DFT results

Task: estimate the r²SCAN result for the KBaTaNb$_4$O$_9$ (001) surface (P4mm, No. 99) (slab: large).
Answer: E$_{ads}$(S) from r2SCAN -1.34 eV and r²SCAN adsorption energy difference ΔE_H* − ΔE_S* 1.09 eV

Task: estimate the r²SCAN result for the Ni$_9$SiTe$_2$ (001) surface (P4mm, No. 99) (slab: large).
Answer: E$_{ads}$(S) from r2SCAN 1.37 eV, ΔE$_{ads}$(OH) at the r²SCAN level 1.32 eV and difference in adsorption energy (S minus OH) at the r2SCAN level 0.05 eV

Task: estimate the r²SCAN result for the SrIr$_2$As$_2$ (001) surface (I4/mmm, No. 139).
Answer: E$_{ads}$(S) from r2SCAN -1.48 eV

Task: estimate the r²SCAN result for the Ni$_2$GaO$_4$ (100) surface (Fd$\bar{3}$m, No. 227).
Answer: E$_{ads}$(S) from r2SCAN -0.49 eV

Q: What does r²SCAN give for the (001) surface of Ag17Bi (C2/m) (slab: large)?
A: The E$_{ads}$(S) from r2SCAN is 0.46 eV.

Task: estimate the r²SCAN result for the Ag$_{37}$Bi$_2$ (001) surface (C2/m, No. 12).
Answer: E$_{ads}$(S) from r2SCAN -0.50 eV